Computed values

Calculations on VBaO2S in Pmm2, No. 25 (+0.75% [010] uniaxial strain) with GGA-PBE (remark: doubtful) yield an energy difference ΔE with respect to the unstrained lattice of 0.311 meV per atom.